DFT results

Crystal & Symmetry & Case & Theory & Result \\
\hline
Sc$_4$InSnC$_2$ & No. 187 & Nb$_\text{Sc}$ (site 1 of 2), 1/16 substitution & hybrid DFT (HSE06) & density of states within about 0.4 eV of the Fermi level 0.290 states/eV per atom \\
Ba$_2$CuGa$_3$Al$_4$ & No. 21 & Tl$_\text{Ga}$ (5-fold site), 1/9 substitution & DFT (PBEsol) & density of states within about 0.4 eV of the Fermi level 0.366 states/eV per atom \\
La$_3$Pt$_8$Ni & No. 166 & - & SOGGA & density of states within about 0.4 eV of the Fermi level 0.687 states/eV per atom \\
inverse Heusler Fe$_2$CoSi & - & neutral v$_\text{Co}$, 32 atoms/cell & mBEEF & density of states within about 0.4 eV of the Fermi level 0.540 states/eV per atom; spin polarisation near the Fermi level 7.84 %; net spin moment of the cell 38.59 μB; largest spin moment on one atom 2.763 μB \\
ZrTi$_5$C$_6$ & No. 12 & B$_\text{C}$ (site 1 of 2), 1/18 substitution & HISS & density of states within about 0.4 eV of the Fermi level 0.114 states/eV per atom \\
IrAl3 & P63/mmc & Hg substituting for Al (3-fold site), 4.17% Hg & hybrid DFT (HSE06) & density of states within about 0.4 eV of the Fermi level 0.144 states/eV per atom \\
YNi$_4$SnAl$_2$ & No. 12 & - & DFT (PBEsol) & density of states within about 0.4 eV of the Fermi level 0.637 states/eV per atom \\
LaMn$_3$Ge$_2$ & No. 194 & - & hybrid DFT (HSE06) & density of states within about 0.4 eV of the Fermi level 0.357 states/eV per atom; spin polarisation near the Fermi level -16.21 %; largest spin moment on one atom 3.593 μB \\
LaCoIn$_5$ & No. 123 & Y$_\text{La}$, 1/4 substitution & vdW-DF-cx & density of states within about 0.4 eV of the Fermi level 0.477 states/eV per atom \\
ordered SrNiGe$_{0.5}$Si$_{0.5}$ & No. 99 & - & optPBE-vdW & density of states within about 0.4 eV of the Fermi level 0.751 states/eV per atom \\
MgHfRhGa & F-43m & In substituting for Ga, 1 in 8 & r2SCAN+SOC & density of states within about 0.4 eV of the Fermi level 0.427 states/eV per atom \\
CaLa$_2$Si$_2$ & No. 127 & neutral v$_\text{Si}$, 30 atoms/cell & hybrid DFT (HSE06) & density of states within about 0.4 eV of the Fermi level 0.362 states/eV per atom \\